DFT results

Q: What does PBEsol (partly with r²SCAN force constants) + T-matrix and Boltzmann transport give for interstitial Cl in 3C-SiC in F-43m (charge +1, no free-carrier scattering, 1e20 defects/cm³) (remark: the same calculation in r2SCAN missed its lab check on dopants that give free carriers; the defect's scattering is probably a little low; from a small supercell, whose images affect the defect strongly)?
A: The defect contribution to the mean phonon scattering rate at 2 THz is 0.27 ns⁻¹, the defect contribution to the mean phonon scattering rate at 3 THz is 2.4 ns⁻¹, the defect contribution to the mean phonon scattering rate at 4 THz is 63 ns⁻¹, the defect contribution to the mean phonon scattering rate at 6 THz is 98 ns⁻¹, the defect contribution to the mean phonon scattering rate at 8 THz is 130 ns⁻¹ and the defect contribution to the mean phonon scattering rate at 12 THz is 65 ns⁻¹.

Q: What does r²SCAN + T-matrix and Boltzmann transport give for a vacancy on O's site in ZnInGaO4 in R3m (ordered model, (1 Zn + 3 In)-coordinated O site, charge +2, no free-carrier scattering, 1e20 defects/cm³) (remark: this method missed its lab check on dopants that give free carriers; the defect's scattering is probably a little low; the real, disordered material conducts heat much less well; a lower structure may have been missed; this charge state may not be the stable one)?
A: The defect contribution to the mean phonon scattering rate at 0.5 THz is 0.034 ns⁻¹, the defect contribution to the mean phonon scattering rate at 1 THz is 0.58 ns⁻¹, the defect contribution to the mean phonon scattering rate at 1.5 THz is 3.6 ns⁻¹, the defect contribution to the mean phonon scattering rate at 2 THz is 15 ns⁻¹, the defect contribution to the mean phonon scattering rate at 3 THz is 54 ns⁻¹ and the defect contribution to the mean phonon scattering rate at 4 THz is 61 ns⁻¹.

Task: estimate the r²SCAN + T-matrix and Boltzmann transport result for a Moᵢ center in C in Fd3̄m (1 × 10²⁰ neutral defects per cubic centimeter) (remark: this method missed its lab check).
Answer: defect contribution to the mean phonon scattering rate at 4 THz 5.4 ns⁻¹, defect contribution to the mean phonon scattering rate at 6 THz 110 ns⁻¹, defect contribution to the mean phonon scattering rate at 8 THz 680 ns⁻¹, defect contribution to the mean phonon scattering rate at 12 THz 100 ns⁻¹, defect contribution to the mean phonon scattering rate at 16 THz 180 ns⁻¹ and defect contribution to the mean phonon scattering rate at 24 THz 170 ns⁻¹

Q: What does HSE06 (partly with r²SCAN force constants) + T-matrix and Boltzmann transport give for a Feᵢ center in alpha-Ga₂O₃ in R3̄c (charge state +2, 4 unpaired electrons, free-carrier scattering neglected, defect concentration 1 × 10²⁰ cm⁻³) (remark: the same calculation in r2SCAN missed its lab check on dopants that give free carriers; the defect's scattering is probably a little low; leaves out scattering by the defect's spin or reorientation)?
A: The defect contribution to the mean phonon scattering rate at 1.5 THz is 7.7 ns⁻¹, the defect contribution to the mean phonon scattering rate at 2 THz is 29 ns⁻¹, the defect contribution to the mean phonon scattering rate at 3 THz is 220 ns⁻¹, the defect contribution to the mean phonon scattering rate at 4 THz is 150 ns⁻¹, the defect contribution to the mean phonon scattering rate at 6 THz is 150 ns⁻¹ and the defect contribution to the mean phonon scattering rate at 8 THz is 200 ns⁻¹.

Task: estimate the r²SCAN + T-matrix and Boltzmann transport result for a Sb(B) center in c-BAs ([defect] = 1×10²⁰ cm⁻³, q = +2, ignoring scattering from mobile carriers) (remark: this method missed its lab check on dopants that give free carriers).
Answer: defect contribution to the mean phonon scattering rate at 1.5 THz 0.91 ns⁻¹, defect contribution to the mean phonon scattering rate at 2 THz 4.6 ns⁻¹, defect contribution to the mean phonon scattering rate at 3 THz 250 ns⁻¹, defect contribution to the mean phonon scattering rate at 4 THz 73 ns⁻¹, defect contribution to the mean phonon scattering rate at 6 THz 62 ns⁻¹ and defect contribution to the mean phonon scattering rate at 8 THz 42 ns⁻¹

Task: estimate the PBEsol (partly with r²SCAN force constants) + T-matrix and Boltzmann transport result for a S(As) center in cubic AlAs ([defect] = 1×10²⁰ cm⁻³, q = +1, ignoring scattering from mobile carriers) (remark: the same calculation in r2SCAN missed its lab check on dopants that give free carriers; the defect's scattering is probably a little low).
Answer: defect contribution to the mean phonon scattering rate at 0.5 THz 0.0067 ns⁻¹, defect contribution to the mean phonon scattering rate at 1 THz 0.12 ns⁻¹, defect contribution to the mean phonon scattering rate at 1.5 THz 0.71 ns⁻¹, defect contribution to the mean phonon scattering rate at 2 THz 4.2 ns⁻¹, defect contribution to the mean phonon scattering rate at 3 THz 44 ns⁻¹ and defect contribution to the mean phonon scattering rate at 4 THz 77 ns⁻¹

Task: estimate the r²SCAN + T-matrix and Boltzmann transport result for Bi on Al's site in wurtzite AlN in P63mc (neutral, 1e20 defects/cm³) (remark: this method missed its lab check).
Answer: defect contribution to the mean phonon scattering rate at 2 THz 110 ns⁻¹, defect contribution to the mean phonon scattering rate at 3 THz 170 ns⁻¹, defect contribution to the mean phonon scattering rate at 4 THz 74 ns⁻¹, defect contribution to the mean phonon scattering rate at 6 THz 89 ns⁻¹, defect contribution to the mean phonon scattering rate at 8 THz 130 ns⁻¹ and defect contribution to the mean phonon scattering rate at 12 THz 120 ns⁻¹

Q: What does r²SCAN + T-matrix and Boltzmann transport give for a Mo(Zn) center in wurtzite ZnO ([defect] = 1×10²⁰ cm⁻³, q = +4, ignoring scattering from mobile carriers) (remark: this method missed its lab check on dopants that give free carriers; the defect's scattering is probably a little low; the change in the bonds probably reaches beyond the atoms calculated; the longest shear waves are probably too slow; rough, as a distortion around the defect is nearly unstable)?
A: The defect contribution to the mean phonon scattering rate at 0.5 THz is 0.78 ns⁻¹ and the defect contribution to the mean phonon scattering rate at 1 THz is 7.9 ns⁻¹.

Task: estimate the HSE06 (partly with r²SCAN force constants) + T-matrix and Boltzmann transport result for a Rh(Si) center in diamond cubic Si ([defect] = 1×10²⁰ cm⁻³, q = +1, ignoring scattering from mobile carriers) (remark: the same calculation in r2SCAN missed its lab check on dopants that give free carriers; from a small supercell, whose images affect the defect strongly).
Answer: defect contribution to the mean phonon scattering rate at 1 THz 0.28 ns⁻¹, defect contribution to the mean phonon scattering rate at 1.5 THz 2.2 ns⁻¹, defect contribution to the mean phonon scattering rate at 2 THz 19 ns⁻¹, defect contribution to the mean phonon scattering rate at 3 THz 110 ns⁻¹, defect contribution to the mean phonon scattering rate at 4 THz 78 ns⁻¹ and defect contribution to the mean phonon scattering rate at 6 THz 98 ns⁻¹

Q: What does HSE06 (partly with r²SCAN force constants) + T-matrix and Boltzmann transport give for a Na(In) center in bixbyite In₂O₃ in Ia3̄ (In position of site symmetry C2, charge state 0, defect density 1E20/cm³) (remark: the same calculation in r2SCAN missed its lab check)?
A: The defect contribution to the mean phonon scattering rate at 0.5 THz is 0.079 ns⁻¹, the defect contribution to the mean phonon scattering rate at 1 THz is 1.3 ns⁻¹, the defect contribution to the mean phonon scattering rate at 1.5 THz is 6.9 ns⁻¹, the defect contribution to the mean phonon scattering rate at 2 THz is 25 ns⁻¹, the defect contribution to the mean phonon scattering rate at 3 THz is 68 ns⁻¹ and the defect contribution to the mean phonon scattering rate at 4 THz is 92 ns⁻¹.

Q: What does r²SCAN + T-matrix and Boltzmann transport give for C on B's site in BN in F-43m (neutral, 1 unpaired electron, 1e20 defects/cm³) (remark: this method missed its lab check; leaves out scattering by the defect's spin or reorientation)?
A: The defect contribution to the mean phonon scattering rate at 3 THz is 0.040 ns⁻¹, the defect contribution to the mean phonon scattering rate at 4 THz is 0.13 ns⁻¹, the defect contribution to the mean phonon scattering rate at 6 THz is 0.76 ns⁻¹, the defect contribution to the mean phonon scattering rate at 8 THz is 3.0 ns⁻¹, the defect contribution to the mean phonon scattering rate at 12 THz is 29 ns⁻¹ and the defect contribution to the mean phonon scattering rate at 16 THz is 67 ns⁻¹.

Task: estimate the PBEsol (partly with r²SCAN force constants) + T-matrix and Boltzmann transport result for an Au(Mg) center in rock-salt MgO (charge state +1, 2 unpaired electrons, free-carrier scattering neglected, defect concentration 1 × 10²⁰ cm⁻³) (remark: the same calculation in r2SCAN missed its lab check on dopants that give free carriers; the defect's scattering is probably a little low; leaves out scattering by the defect's spin or reorientation).
Answer: defect contribution to the mean phonon scattering rate at 2 THz 9.4 ns⁻¹, defect contribution to the mean phonon scattering rate at 3 THz 200 ns⁻¹, defect contribution to the mean phonon scattering rate at 4 THz 350 ns⁻¹, defect contribution to the mean phonon scattering rate at 6 THz 68 ns⁻¹, defect contribution to the mean phonon scattering rate at 8 THz 52 ns⁻¹ and defect contribution to the mean phonon scattering rate at 12 THz 150 ns⁻¹

Q: What does HSE06 (partly with r²SCAN force constants) + T-matrix and Boltzmann transport give for a La(Ga) center in hexagonal GaN (1 × 10²⁰ neutral defects per cubic centimeter) (remark: the same calculation in r2SCAN missed its lab check; from a small supercell, whose images affect the defect strongly)?
A: The defect contribution to the mean phonon scattering rate at 1 THz is 0.39 ns⁻¹, the defect contribution to the mean phonon scattering rate at 1.5 THz is 3.1 ns⁻¹, the defect contribution to the mean phonon scattering rate at 2 THz is 27 ns⁻¹, the defect contribution to the mean phonon scattering rate at 3 THz is 190 ns⁻¹, the defect contribution to the mean phonon scattering rate at 4 THz is 61 ns⁻¹ and the defect contribution to the mean phonon scattering rate at 6 THz is 50 ns⁻¹.

Task: estimate the HSE06 (partly with r²SCAN force constants) + T-matrix and Boltzmann transport result for W on Ge's site in diamond-cubic Ge in Fd-3m (neutral, 2 unpaired electrons, 1e20 defects/cm³) (remark: the same calculation in r2SCAN missed its lab check; leaves out scattering by the defect's spin or reorientation; from a small supercell, whose images affect the defect strongly).
Answer: defect contribution to the mean phonon scattering rate at 0.5 THz 0.064 ns⁻¹, defect contribution to the mean phonon scattering rate at 1 THz 1.4 ns⁻¹, defect contribution to the mean phonon scattering rate at 1.5 THz 17 ns⁻¹, defect contribution to the mean phonon scattering rate at 2 THz 140 ns⁻¹, defect contribution to the mean phonon scattering rate at 3 THz 65 ns⁻¹ and defect contribution to the mean phonon scattering rate at 4 THz 18 ns⁻¹

Task: estimate the PBEsol (partly with r²SCAN force constants) + T-matrix and Boltzmann transport result for Mn on Ge's site in zinc-blende GeSi in F-43m (ordered model, neutral, 3 unpaired electrons, 1e20 defects/cm³) (remark: the same calculation in r2SCAN missed its lab check; leaves out scattering by the defect's spin or reorientation; rough, as its electronic state depends on the k-points; the real, disordered material conducts heat much less well).
Answer: defect contribution to the mean phonon scattering rate at 0.5 THz 0.86 ns⁻¹, defect contribution to the mean phonon scattering rate at 1 THz 48 ns⁻¹, defect contribution to the mean phonon scattering rate at 1.5 THz 300 ns⁻¹, defect contribution to the mean phonon scattering rate at 2 THz 72 ns⁻¹, defect contribution to the mean phonon scattering rate at 3 THz 83 ns⁻¹ and defect contribution to the mean phonon scattering rate at 4 THz 77 ns⁻¹